DFT results

Ga2SeS2 (Cc) by r2SCAN meta-GGA → mean Bader charge (Ga) 1.24 e, mean Bader charge (Se) -0.72 e, mean Bader charge (S) -0.88 e
As4Fe3Pd (#6) by r2SCAN meta-GGA → electrons per atom (filled shells, Fe 3d) 6.8, band centre from the Fermi level (filled shells, Fe 3d) -2.66 eV, electrons per atom (filled shells, Pd 4d) 9.1, band centre from the Fermi level (filled shells, Pd 4d) -4.06 eV, electrons per atom (filled shells, As 4s) 1.7, band centre from the Fermi level (filled shells, As 4s) -11.89 eV
MgSc3Zr2N6 (C2/m) by r2SCAN meta-GGA → field gradient Vzz (Mg) 0.10 ×10²¹ V/m², field gradient's asymmetry (Mg) 0.32, quadrupole coupling size (Mg) 0.487 MHz, highest NQR line (Mg) 0.143 MHz, field gradient Vzz (Zr) -1.15 ×10²¹ V/m², field gradient's asymmetry (Zr) 0.19
Ba3Ag2Au3 (Cmcm) by r2SCAN meta-GGA → mean Bader charge (Ba) 1.29 e, mean Bader charge (Ag) -0.45 e, mean Bader charge (Au) -0.99 e
Cu2MnO5 (#12) by r2SCAN+U → largest spin moment within a sphere 0.84 μB
IrMgSn (#129), 119Sn Mössbauer spectrum by r2SCAN meta-GGA → isomer shift against CaSnO3 or SnO2 (Sn) 1.75 mm/s, quadrupole splitting (Sn) 0.86 mm/s, field gradient Vzz (Sn) -10.4 ×10²¹ V/m², field gradient's asymmetry (Sn) 0.00
Sc5Zr3 (#65) by r2SCAN meta-GGA → colour CIELAB (L*) 78, colour CIELAB (a*) 0.00, colour CIELAB (b*) 2, colour CIELAB (C*) 2
AgTeSe2 (I4mm) by r2SCAN meta-GGA → colour CIELAB (L*) 88, colour CIELAB (a*) 1, colour CIELAB (b*) -2, colour CIELAB (C*) 2
Br3IRb4 (#65) by r2SCAN+rVV10 → electron effective mass 0.38 m_e
CaHf2Zn9 (#166) by r2SCAN meta-GGA → mean Bader basin volume (Ca) 13.6 Å³, mean Bader basin volume (Hf) 17.1 Å³, mean Bader basin volume (Zn) 16.6 Å³
Cr2MnO8Ru (#65) by r2SCAN+U → elastic constant (C11) 522 GPa, elastic constant (C12) 23.4 GPa, elastic constant (C13) 156 GPa, elastic constant (C22) 426 GPa, elastic constant (C23) 158 GPa, elastic constant (C33) 474 GPa
NbOI2 (C2) by r2SCAN+rVV10 → electron effective mass 0.87 m_e
Ge13IrPSi17 (#6) by r2SCAN meta-GGA → nearest neighbours (Si–P) 2.28 Å, nearest neighbours (Ir–Si) 2.29 Å, nearest neighbours (Si–Si) 2.34 Å, nearest neighbours (Ge–Si) 2.39 Å
FrGa3Cl8 (C2/m) by r2SCAN+rVV10 → electron mass (along b) 1.2 m_e, electron mass (at 19° from the normal to the bc plane) 1.7 m_e, electron mass (at 19° from c) 8.9 m_e
CaMgNiH4 (P213) by HSE06 hybrid DFT → calculated band gap 2.9 eV
AgMnO2 (#12) by r2SCAN+U → nearest neighbours (Mn–O) 1.93 Å, nearest neighbours (Ag–O) 2.09 Å
C7H4FeN2O6 (#33) by r2SCAN+rVV10 → calculated least direct gap 0.88 eV
Ga2Pd2Pt (#36) by r2SCAN meta-GGA → mean Bader charge (Pd) -0.35 e, mean Bader charge (Pt) -0.74 e, mean Bader charge (Ga) 0.72 e
Ni4RuV (#63) by r2SCAN meta-GGA → volume 11 Å³/atom
C24H22K2O12P4 (#2) by r2SCAN+rVV10 → distance to the next valence band 0.12 eV
Au5IrMg6 (#65) by r2SCAN meta-GGA → calculated band gap 0.0 eV
Al3Ge2PtSr3 (#189) by r2SCAN meta-GGA → permittivity at 633 nm (ε1) 4.0, permittivity at 633 nm (ε2) 23
Cs3Fe2Br9 (P63/mmc) by r2SCAN+U+rVV10 shifted to the HSE06 gap → refractive index at 589 nm (across c) 2.17, refractive index at 589 nm (along c) 2.16
Mg2MoRh3 (P4/mmm) by r2SCAN meta-GGA → mean Bader basin volume (Mg) 5.1 Å³, mean Bader basin volume (Mo) 13.6 Å³, mean Bader basin volume (Rh) 21.3 Å³